DFT results

| crystal | case | method | remark | result |
|---|---|---|---|---|
| α-cristobalite SiO<sub>2</sub>(101) surface with 4.9 single silanol groups per nm² | adsorbed product of the step O-SiH3* + H2O2 → O-SiH2(OOH)* + H2 (earlier: SiH3(NiPr2) binds at O-H and loses NiPr2 as HNiPr2), surface coverage 0.61 nm⁻² | r2SCAN on r2SCAN+rVV10 geometries | the product may have lower forms | adsorbate-induced vacuum level shift relative to the adsorbate-free surface 0.12 eV |
| Br-terminated Ge(111) with one Br per top-layer Ge atom | etch step (*Ge)3GeBr + H2O(g) → (*Ge)3Ge(OH) + HBr(g) (H2O replacing Br), periodic surface cell, 1.25 nm² in area | rev-vdW-DF2//r2SCAN+rVV10 | not checked against measurements | E<sub>ads</sub> before reaction (negative = bound) -0.12 eV; reaction energy at infinite separation of both reactants and products 0.66 eV; E(adsorbed products) − E(separated reactants) 0.37 eV; reaction energy of the product desorption step 0.29 eV |
| amorphous InGaZnO<sub>4</sub> quenched at 3 K/ps | O atom (bonded to 1 In, 1 Ga and 1 Zn; 2.87 Å from the defect) at an O vacancy holding one H (charge -1; as H on metal; the missing O was bonded to 2 In and 1 Zn; nearest metals In at 1.8 Å, In at 1.9 Å, Zn at 2.2 Å, Ga at 3.3 Å and Zn at 3.5 Å) | LAK on r2SCAN geometries | such values missed their lab check; a learned potential made the glass; it may ionize in a larger cell; metals trap two of the electrons, and in HSE06 such forms are almost never as stable as charge +1 | C_Q (e²qQ/h) of ¹⁷O 4.63 MHz |
| MgO | copper-on-magnesium substitution (CuMg), charge +1, spin 1, about Oh symmetry, nucleus: Cu with 6 O at 2.03 Å, part of the defect and with the most spin | r2SCAN on HSE06 geometries | transition-metal guests' couplings missed their lab check; much of the isotropic part may be the PAW potential's error; the orbital term is left out, and may be large | A<sub>iso</sub>(⁶³Cu) -254 MHz |